At the GGA-PBEsol level, Ca$_4$PbGeO$_8$ [Cmmm, #65] (remark: doubtful: it relaxed to a cell whose proportions differ from the given one's by over 8%) shows a cell volume per atom of 13.2 A^3/atom.

At the DFT-LDA level, HfPtNiZn [F$\bar{4}$3m, #216] shows a DOS near E$_F$ (about ±0.4 eV) of 0.605 states/eV per atom.

At the HSE level, the (11-20) surface of SrRhAs [P63/mmc] (6.2 Å film) shows a calculated E$_{gap}$ of 0.00 eV.

According to M08-SO, I$_{\mathrm{Cl}}$ in Ag$_2$ClBr [I$\bar{4}$2d, #122] (1 in 8) has a calculated largest energy gap near the Fermi level of 4.801 eV and a calculated energy gap between occupied and unoccupied states of 4.801 eV.

At the HISS level, a (100)-cut slab of SrSiAs$_2$O$_8$ (about 12 Å thick (on the ordered crystal's own axes), with Se for the outermost O) shows a calculated smallest direct gap of 0.285 eV.

At the r²SCAN+D3(BJ) level, a (110)-oriented surface of cesium hexachlororuthenate(IV) [Fm$\bar{3}$m, #225] (7.2 Å film) shows an ionization potential (IP) of 5.93 eV.

According to r²SCAN, Ga$_{\mathrm{Ge}}$ in HfTa$_2$Ge$_2$ [P4/mbm, #127] (1 in 12) has a lattice parameter a of 6.951 angstrom, a unit-cell edge length c of 3.534 angstrom, a mean dopant-site bond length (CN = 9) of 2.701 angstrom and a ΔV/V (per-atom volumes) of -0.012 %.

At the GGA-PBEsol level, Mg$_3$HgSe$_4$ [P$\bar{4}$3m, #215] shows an electron band mass of 0.13 mₑ.